Simulation summary

- low-density a-InGaZnO4 model with ρ = 5.24 g·cm⁻³, Zn atom (bonded to 4 O at 1.95 to 1.98 Å), melt-quench model no. 8, without defects: r²SCAN with semicore states (remark: such values missed their lab check; a learned potential made the glass) ⁶⁷Zn quadrupolar coupling constant C_Q 16.8 MHz